DFT results

Compound, System, Method, Remark, Result
"initially bare InP(110), after adsorbing 8.2 Br per nm²", "removal of one surface atom as InBr3(g), 1.47 nm² cell", RPBE//r²SCAN+rVV10, "not checked against measurements; a rebuilt layer, which a real surface needn't reach; an upper bound", "removal energy at the easiest site found, with any ligands taken from the surface 1.45 eV"
A-type lanthanum oxide, "carbon replacing lanthanum, spin state with total moment 1 μB for defect charge +2 and 0 μB for defect charge +1", HISS, the same atoms are lower as another defect; the host also self-traps holes; such values missed their lab check, optical ionization energy (vertical) for hole detrapping from charge +2 2.53 eV
"Ir(111), with a quarter layer of O in fcc hollows (2×2)", "surface Ir atom (bonded to 9 Ir, and to Cl of the adsorbate; 1.2 Å below the adsorbate-free surface's top heavy atom; one of 3 alike) beside reacted SOCl2 (split into ClOS (on Ir and O) and Cl (on Ir)), coverage 0.98 per nm²", r²SCAN on r²SCAN+rVV10 geometries, other products may be lower, "ground-state partial charge on Ir from Bader analysis 0.09 e; net Bader charge of the core-ionized iridium atom, core-hole charge included -0.07 e; full span of initial-state Ir 4f7/2 XPS shifts within the set of like atoms (highest − lowest) 0.30 eV"
zero-bias junction of FE Hf0.5Zr0.5O2(001) (Pca2_1) with Ta-terminated TaN(111) on both sides, "8 cation planes thick, ordered alloy, rock-salt TaN strained to fit the film, abrupt single-domain model, polarization counted from cubic fluorite, with 1/2 O added and 1/2 H added for each outermost cation at its top interface, polarized away from the top interface", TASK on r²SCAN+rVV10 geometries, not checked against measurements; an electrode reconstructed, out-of-plane electric field E_z inside the film (negative if antiparallel to P) 9.5 MV/cm
amorphous Ga2O3, "H atom (of a hydroxyl; nearest O at 0.986 and 1.86 Å; its O has Ga at 1.87 Å (which has 4 O), Ga at 1.96 Å (5 O)) at interstitial H (charge -1; as a hydroxyl; nearest metals Ga at 2.5 Å, Ga at 2.5 Å, Ga at 2.7 Å, Ga at 2.9 Å and Ga at 3.1 Å)", r²SCAN, "such values missed their lab check, which had only other elements; a learned potential made the glass; metals trap two of the electrons", quadrupolar coupling C_Q(²H) 0.226 MHz; η_Q 0.11
hcp Ru (21-31) twin grain boundary with Co solute atoms, "substitutional solute on the Ru site, 1.07 atoms nm⁻²", r²SCAN, the functionals differ on the solute's moment, local magnetic moment on the Co solute 1.56 μB
amorphous Ga-Zn mixed oxide with a molar Ga-to-Zn ratio of 2:1, "O atom (bonded to 4 Ga at 1.82 to 2.24 Å), defect-free quenched configuration #5", LAK on r²SCAN geometries, such values missed their lab check; a learned potential made the glass, ¹⁷O quadrupole coupling C_Q (eQV_zz/h) 3.02 MHz
"hydrogen interstitial defect in a-In-Sb-O, In/Sb = 5/1", "charge -1, H bonded to an O whose In neighbours lie at 2.21, 2.24, 2.47 Å, next O at 1.76 Å from the H", r²SCAN, a learned potential made the glass; this method's wavenumbers just missed their lab check, harmonic wavenumber of the O–H stretching mode 3177 cm^-1; O–H bond distance 0.992 Å; q_Bader(H) 0.61 e
formation of Al(CH3CH(CH2)CH3)Cl* and Cl* from Al(CH3CH(CH2)CH3)Cl2* on the Ni2Al3(10-11) surface terminated by aluminum, -, RPBE//rev-vdW-DF2, this method puts whole depositions too far uphill, "energy change of the surface reaction, each species adsorbed on its own 0.12 eV"
diamond (111) face with all top-layer carbon atoms singly terminated by hydrogen, "band of the antisymmetric C-H stretch of CH3 bonded to N (the higher in wavenumber of 2 such; 3 modes per cell) at the reacting site after the step C-H* + Hf(NMe2)4 → C-Hf(NMe2)3* + HNMe2, 0.9 nm² surface cell", rev-vdW-DF2, the product may have lower forms, d_avg of the bonds involved in the stretching mode 1.104 Å
amorphous In-Zn mixed oxide with a molar In-to-Zn ratio of 5:1, "O atom (bonded to 4 In; 3.11 Å from the defect) at an O vacancy holding one H (charge -1; as H on metal; the missing O was bonded to 3 In; nearest metals In at 1.8 Å, In at 2.1 Å, In at 2.4 Å, In at 3.4 Å and In at 3.6 Å)", HSE06 on r²SCAN geometries, "such values missed their lab check; a learned potential made the glass; it may ionize in a larger cell; metals trap two of the electrons, and in HSE06 such forms are almost never as stable as charge +1", ¹⁷O quadrupole coupling C_Q (eQV_zz/h) -1.92 MHz
"hydroxylated α-cristobalite SiO2(101) (single silanols, 4.9 OH/nm²)", "band of the torsion of OH bonded to Hf (mixed with the motion of the slab's own bonds; one mode per cell) at the reacting site after the step O-Hf(C5H5)2Cl* + H2O → O-Hf(C5H5)2(OH)* + HCl (earlier: HfCp2Cl2 binds at O-H and loses Cl as HCl), 1.6 nm² surface cell", r²SCAN+rVV10, "such values missed their lab check in r2SCAN+rVV10; the product may have lower forms; less sure, as it couples to atoms that were held", ω_harm 576 cm^-1; harmonic vibrational frequency upon H-to-D isotopic substitution 429 cm^-1